Computed values

amorphous Si3N4 film surface with NH2 and NH site densities of 4.3 and 4.3 nm⁻², respectively, reaction Ru(tmm)(CO)3 → Ru(tmm)(CO)2* + CO (Ru(tmm)(CO)3 = tricarbonyl(trimethylenemethane)ruthenium) at a full inhibitor layer of CF3COOH (bound by CF3COOH + NH2* → C2O2F3* + NH3; 3.4 per nm²), less one molecule per cell,, 1.16 nm² surface unit cell, gas-phase pressure of 10 Pa by transition-state theory on HSE06-D3(BJ)//r²SCAN+rVV10 (remark: not checked against measurements; an unconfirmed saddle; its edge-sharing tetrahedra may be unusually reactive; one patch of a glass that a learned potential made; the slab has a lower form; with estimated vibrations) => Arrhenius activation energy referenced to the adsorbed state at 250 °C 1.91 eV, log10(k/s⁻¹) from the adsorbed state at 250 °C -4.9, log10 of the backward rate constant (s⁻¹) at 250 °C 6.2, log10 of the reaction probability per impingement at T = 250 °C -17.2
bare Mo(110) slab, reaction Mo(NMe2)4 → C8H23MoN4* + H* (by C-H scission; Mo(NMe2)4 = tetrakis(dimethylamido)molybdenum) at a full inhibitor layer of bis(dimethylamino)dimethylsilane (bound by SiMe2(NMe2)2 → SiC6H17N2* + ½ H2; 2.0 per nm²), 1.54 nm² surface unit cell, gas-phase pressure of 10 Pa by transition-state theory on rev-vdW-DF2//r²SCAN+rVV10 (remark: not checked against measurements; its electronic state is in doubt; the inhibitors move aside, over an unknown barrier; with estimated vibrations) => Arrhenius activation energy referenced to the adsorbed state at 250 °C 1.55 eV, log10(k/s⁻¹) from the adsorbed state at 250 °C -5.5
bare Ru(0001) slab, reaction [C6H17N2Si]* + Ru(PhEt)(Et-chd) → [C6H17N2Si]Ru(PhEt)* + Et-chd (Ru(PhEt)(Et-chd) = (1-ethyl-1,4-cyclohexadiene)(ethylbenzene)ruthenium) at a full inhibitor layer of bis(dimethylamino)dimethylsilane (bound by SiMe2(NMe2)2 → SiC6H17N2* + ½ H2; 1.9 per nm²), 1.57 nm² surface unit cell, gas-phase pressure of 10 Pa by transition-state theory on optB88-vdW//r²SCAN+rVV10 (remark: not checked against measurements; from a constrained structure, not a true saddle; with estimated vibrations) => Arrhenius activation energy referenced to the adsorbed state at 250 °C 2.78 eV, log10(k/s⁻¹) from the adsorbed state at 250 °C -11.7, log10 of the backward rate constant (s⁻¹) at 250 °C 2.0, log10 of the reaction probability per impingement at T = 250 °C -22.5
clean TiN(100) surface, reaction Ru(tmm)(CO)3 → Ru(tmm)(CO)2* + CO* (Ru(tmm)(CO)3 = tricarbonyl(trimethylenemethane)ruthenium) at a full inhibitor layer of hexafluoroacetylacetone (enol) (bound by Hhfac → C5HO2F6* + ½ H2; 2.8 per nm²), 1.78 nm² surface unit cell, gas-phase pressure of 10 Pa by transition-state theory on optB88-vdW//r²SCAN+rVV10 (remark: not checked against measurements; from a constrained structure, not a true saddle; its electronic state is in doubt; with estimated vibrations) => Arrhenius activation energy referenced to the adsorbed state at 250 °C 3.81 eV, log10(k/s⁻¹) from the adsorbed state at 250 °C -25.4, log10 of the reaction probability per impingement at T = 250 °C -38.7
a-SiO2 with an OH site density of 4.1 sites/nm², reaction O-H* + HfCp2Me2 → O-Hf(C5H5)2Me* + CH4 (HfCp2Me2 = bis(cyclopentadienyl)dimethylhafnium) at a full inhibitor layer of acetic acid (bound by AcOH + OH* → C2H3O2* + H2O; 3.4 per nm²), less one molecule per cell,, 1.45 nm² surface unit cell, gas-phase pressure of 10 Pa by transition-state theory on ωB97M-V//r²SCAN+rVV10 (remark: not checked against measurements; one patch of a glass that a learned potential made; the slab has a lower form; with estimated vibrations) => Arrhenius activation energy referenced to the adsorbed state at 250 °C 0.80 eV, log10(k/s⁻¹) from the adsorbed state at 250 °C 4.5, log10 of the backward rate constant (s⁻¹) at 250 °C -9.0, log10 of the reaction probability per impingement at T = 250 °C -5.9
bare W(110) slab, reaction Si(nPr)(OMe)3 → Si(nPr)(OMe)2* + OMe* (Si(nPr)(OMe)3 = trimethoxy(propyl)silane), 1.13 nm² surface unit cell, gas-phase pressure of 10 Pa by transition-state theory on optB88-vdW//r²SCAN+rVV10 (remark: r2SCAN+rVV10 missed its lab check on sticking probabilities; the adsorbed molecule has a nearly broken bond) => Arrhenius activation energy referenced to the adsorbed state at 250 °C 0.09 eV, log10(k/s⁻¹) from the adsorbed state at 250 °C 12.7
Cu2O(100) with bridging OH at an areal density of 5.6/nm², standing in for copper's native oxide, reaction OH* + H2 → H* + H2O, 1.43 nm² surface unit cell, gas-phase pressure of 10 Pa by transition-state theory on HSE06-D3(BJ)//r²SCAN+rVV10 (remark: r2SCAN+rVV10 missed its lab check on barriers) => Arrhenius activation energy referenced to the adsorbed state at 250 °C 1.05 eV, log10(k/s⁻¹) from the adsorbed state at 250 °C 0.4, log10 of the backward rate constant (s⁻¹) at 250 °C 9.8, log10 of the reaction probability per impingement at T = 250 °C -11.7
bare Cu(111) slab, reaction AlMe2(OiPr) → AlMe(OiPr)* + Me* (AlMe2(OiPr) = isopropoxodimethylaluminium) at a full inhibitor layer of acetylacetone (enol) (bound by Hacac → C5H7O2* + ½ H2; 2.7 per nm²), less one molecule per cell,, 1.48 nm² surface unit cell, gas-phase pressure of 10 Pa by transition-state theory on rev-vdW-DF2//r²SCAN+rVV10 (remark: not checked against measurements; a lower path may exist; from a constrained structure, not a true saddle; the inhibitors move aside, over an unknown barrier; with estimated vibrations) => Arrhenius activation energy referenced to the adsorbed state at 250 °C 0.94 eV, log10(k/s⁻¹) from the adsorbed state at 250 °C 4.0, log10 of the backward rate constant (s⁻¹) at 250 °C 10.7, log₁₀ of the forward reaction rate per surface site (s⁻¹) at 250 °C, back reaction ignored 3.6
amorphous Al2O3 with 7.2 OH per nm², reaction [C3H4F3S]* + MoO2Cl2 → Cl* + [C3H4F3S]MoO2Cl at a full inhibitor layer of CF3C2H4SH (bound by CF3C2H4SH + OH* → C3H4SF3* + H2O; 2.7 per nm²), less one molecule per cell,, 1.11 nm² cell, gas at 10 Pa by transition-state theory on r²SCAN+rVV10 (remark: not checked against measurements; an unconfirmed saddle; one patch of a glass that a learned potential made; other bonds change too; the slab has a lower form; with estimated vibrations) => Arrhenius activation energy referenced to the adsorbed state at 400 °C 0.41 eV, log10 A (s⁻¹), reaction from the adsorbed state, 400 °C 13.2, log10(k/s⁻¹) from the adsorbed state at 400 °C 10.1, log10 of the reaction probability per impingement at T = 400 °C 0.0
amorphous Si2N2O surface terminated with 1.7 NH2, 3.4 OH and 3.4 NH groups per nm², reaction NH2* + aniline → NHPh* + NH3, 1.18 nm² surface unit cell, gas-phase pressure of 10 Pa by transition-state theory on ωB97M-V//r²SCAN+rVV10 (remark: r2SCAN+rVV10 missed its lab check on sticking probabilities; a lower path may exist; its edge-sharing tetrahedra may be unusually reactive; one patch of a glass that a learned potential made; the slab has a lower form) => Arrhenius activation energy referenced to the adsorbed state at 250 °C 1.57 eV, log10(k/s⁻¹) from the adsorbed state at 250 °C -3.8, log10 of the backward rate constant (s⁻¹) at 250 °C -2.9, log10 of the reaction probability per impingement at T = 250 °C -13.9
amorphous InGaZnO4 with 6.9 OH per nm², reaction [C6H6N]* + HfCl4 → Cl* + [C6H6N]HfCl3 at a full inhibitor layer of aniline (bound by aniline + OH* → C6H6N* + H2O; 4.3 per nm²), 1.16 nm² cell, gas at 10 Pa by transition-state theory on rev-vdW-DF2//r²SCAN+rVV10 (remark: not checked against measurements; one patch of a glass that a learned potential made; the slab has a lower form; with estimated vibrations) => Arrhenius activation energy referenced to the adsorbed state at 250 °C 1.17 eV, log10(k/s⁻¹) from the adsorbed state at 250 °C 0.2, log10 of the backward rate constant (s⁻¹) at 250 °C 10.9, log10 of the reaction probability per impingement at T = 250 °C -13.1
H-passivated Si(110) with a single H bonded to every outermost Si atom, reaction Si-H* + SiMe3(NMe2) → Si-SiMe3* + HNMe2 (SiMe3(NMe2) = (dimethylamino)trimethylsilane), 1.25 nm² surface unit cell, gas-phase pressure of 10 Pa by transition-state theory on rev-vdW-DF2//r²SCAN+rVV10 (remark: this method missed its lab check on sticking probabilities; a higher saddle may lie on the way; the saddle covers only part of the step) => Arrhenius activation energy referenced to the adsorbed state at 250 °C 1.72 eV, log10(k/s⁻¹) from the adsorbed state at 250 °C -6.5, log10 of the backward rate constant (s⁻¹) at 250 °C -1.3, log10 of the reaction probability per impingement at T = 250 °C -20.1
a-Ta2O5 with an OH site density of 4.7 sites/nm², reaction O-H* + MoCl5 → O-MoCl4* + HCl at a full inhibitor layer of bis(dimethylamino)dimethylsilane (bound by SiMe2(NMe2)2 + H* → SiC4H12N* + C2H7N; 3.1 per nm²), less one molecule per cell,, 1.27 nm² surface unit cell, gas-phase pressure of 10 Pa by transition-state theory on HSE06-D3(BJ)//r²SCAN+rVV10 (remark: not checked against measurements; an unconfirmed saddle; one patch of a glass that a learned potential made; other bonds change too; the adsorbed precursor is ionized, so this holds only at about one per cell; the slab has a lower form; with estimated vibrations) => Arrhenius activation energy referenced to the adsorbed state at 400 °C 0.16 eV, log10(k/s⁻¹) from the adsorbed state at 400 °C 10.2
a-TiO2 with an OH site density of 4.1 sites/nm², reaction O-H* + MoO2Cl2 → O-MoO2Cl* + HCl at a full inhibitor layer of acetylacetone (enol) (bound by Hacac + OH* → C5H7O2* + H2O; 2.0 per nm²), less one molecule per cell,, 1.46 nm² surface unit cell, gas-phase pressure of 10 Pa by transition-state theory on ωB97M-V//r²SCAN+rVV10 (remark: not checked against measurements; from a constrained structure, not a true saddle; one patch of a glass that a learned potential made; with estimated vibrations) => Arrhenius activation energy referenced to the adsorbed state at 400 °C 0.70 eV, log10(k/s⁻¹) from the adsorbed state at 400 °C 7.3, log10 of the reaction probability per impingement at T = 400 °C -1.9
a-HfO2 with an OH site density of 6.7 sites/nm², reaction O-H* + HfCp(NMe2)3 → O-Hf(C5H5)(NMe2)2* + HNMe2 (HfCp(NMe2)3 = (cyclopentadienyl)tris(dimethylamido)hafnium) at a full inhibitor layer of trichloro(propyl)silane (bound by Si(nPr)Cl3 + H* → SiC3H7Cl2* + HCl; 2.5 per nm²), 1.19 nm² surface unit cell, gas-phase pressure of 10 Pa by transition-state theory on optB88-vdW//r²SCAN+rVV10 (remark: not checked against measurements; a higher saddle may lie on the way; a spectator ligand has slipped on or left its metal; an unconfirmed saddle; one patch of a glass that a learned potential made; with estimated vibrations) => Arrhenius activation energy referenced to the adsorbed state at 250 °C 2.62 eV, log10(k/s⁻¹) from the adsorbed state at 250 °C -17.2, log10 of the backward rate constant (s⁻¹) at 250 °C 8.2, log10 of the reaction probability per impingement at T = 250 °C -27.0
hydroxylated (-111) surface of monoclinic ZrO2, with 4.5 bridging OH groups per nm², reaction O-H* + Hf(NMe2)4 → O-Hf(NMe2)3* + HNMe2 (Hf(NMe2)4 = tetrakis(dimethylamido)hafnium) at a full inhibitor layer of butanal (bound by butanal + H* → C4H9O*; 3.0 per nm²), less one molecule per cell,, 1.33 nm² surface unit cell, gas-phase pressure of 10 Pa by transition-state theory on HSE06-D3(BJ)//r²SCAN+rVV10 (remark: not checked against measurements; an unconfirmed saddle; with estimated vibrations) => Arrhenius activation energy referenced to the adsorbed state at 250 °C 0.43 eV, log10(k/s⁻¹) from the adsorbed state at 250 °C 9.0, log10 of the backward rate constant (s⁻¹) at 250 °C 10.5, log10 of the reaction probability per impingement at T = 250 °C 0.0